DFT results

Formula & Space group & System & Functional & Remark & Result \\
\hline
La$_3$Pd$_2$Sn$_4$ (010) & C2/m & slab thickness = 7.0 Å & r2SCAN & - & surface energy 1.02 J/m² \\
Na2PtS2 & Immm & (010) surface, 9.9 Å film & r2SCAN & - & surface energy 0.57 J/m² \\
scheelite hafnium germanate & - & point defect $\mathrm{Ir_{Ge}}$, 25% Ir substitution & HSE06 & - & lattice constant c 10.44 Å; mean distance from the doped site to its 4 nearest neighbours 1.947 Å; change in volume per atom 1.374 % \\
Al$_{12}$CoNi & P$\bar{1}$ & - & r2SCAN & - & density 3.475 g/cm³; mean distance to the nearest neighbour 2.531 Å; lattice constant a 5.342 Å; lattice constant b 5.450 Å; lattice constant c 8.161 Å; mean distance from Ni to its 10 nearest neighbours 2.515 Å \\
GeNiRh$_2$ (110) & Fm$\bar{3}$m & slab thickness = 8.3 Å & MACE-MPA-0 (machine-learned potential) & - & surface energy 1.57 J/m² \\
NiB (nickel monoboride) & C2/c & point defect $\mathrm{Ga_{B}}$, on 1 of 16 sublattice sites & HSE06 & - & density of states within about 0.4 eV of the Fermi level 0.314 states/eV per atom \\
HfPt$_3$Si$_4$Y$_2$ & P$\bar{4}$m2 & point defect $\mathrm{Au_{Pt}}$ (8-fold site), on 1 of 9 sublattice sites & TM & doubtful: it includes the strain energy of another functional's geometry & substitution energy 1.10 eV \\
As$_6$LaY$_5$ & C2/m & point defect $\mathrm{V_{Y}}^{0}$ (site 2 of 3), 36-atom cell, chemical potentials of the pure elements & PBEsol & - & defect formation energy 6.58 eV \\
CaCd$_2$Cu$_9$ (100) & P4/mbm & slab thickness = 4.1 Å & HSE06 & - & work function 4.22 eV \\
Sm2S3 & Pnma & (001) surface, 7.5 Å film & PBEsol & - & mean distance to the nearest neighbour 2.704 Å; distance between the film's outermost nuclei 5.866 Å; shortest distance between two atoms 2.656 Å \\
Pb$_4$S$_5$Se$_2$Sn$_4$Te & Pm & - & PBEsol & - & volume 26.2 Å³ per atom \\
RuH (ruthenium monohydride) & Fm$\bar{3}$m & (110) surface, slab thickness = 8.4 Å & PET-MAD-S 1.6 (machine-learned potential) & - & surface energy 2.60 J/m² \\
AlCsTe$_2$ (100) & I4/mcm & slab thickness = 13.4 Å & PBEsol & - & computed smallest direct gap 2.139 eV \\
CuC$_2$N$_3$ (copper(I) dicyanamide) & Cmcm & point defect $\mathrm{Pt_{Cu}}$, on 1 of 6 sublattice sites & MVS & doubtful & net spin moment of the cell 0.114 μB; largest spin moment on one atom 0.062 μB \\
Cd$_2$InO$_6$Sb & R3 & point defect $\mathrm{H_{i}}^{0}$, 30-atom supercell & r2SCAN & - & computed widest gap near the Fermi level 1.219 eV; computed gap between filled and empty levels 0.000 eV \\
AlSiSrZn$_2$ (100) & I4mm & slab thickness = 10.6 Å & r2SCAN & - & density of states within about 0.2 eV of the Fermi level 0.278 states/eV per atom \\
Ba$_2$SeTe (110) & P4/mmm & slab thickness = 10.1 Å & optB86b-vdW & - & ionization potential 4.45 eV \\
AgF$_6$GeTl & P312 & point defect $\mathrm{O_{F}}$, 16.7% O substitution & PBEsol & - & net spin moment of the cell 1 μB; largest spin moment on one atom 0.391 μB \\
Al$_4$Ca$_2$PdZn$_3$ & P$\bar{4}$m2 & point defect $\mathrm{V_{Ca}}^{0}$, 30-atom supercell & r²SCAN-L & doubtful & density of states within about 0.4 eV of the Fermi level 0.484 states/eV per atom \\
Ca$_3$Se$_4$Sn & - & thin film exposing the (110) face, parent-cubic {100} orientation, thickness of about 12 Å, with replacement of the outermost calcium by cadmium & PBEsol & doubtful & work function 5.00 eV \\
Mn$_2$O$_8$Sn$_3$ (100) & C2/m & slab thickness = 10.0 Å & WC & - & ionization potential 4.39 eV \\
Au$_2$CTi$_2$ & R$\bar{3}$m & - & r²SCAN+SOC & doubtful: it includes the strain energy of another functional's geometry & energy of formation -0.65 eV per atom \\
Mo$_5$Ta$_4$ & I4/mmm & - & rev-vdW-DF2 & doubtful: it includes the strain energy of another functional's geometry & energy of formation -0.12 eV per atom \\
Al$_4$Ti$_5$Zn & P4/mmm & - & r2SCAN & - & density of states within about 0.4 eV of the Fermi level 0.828 states/eV per atom \\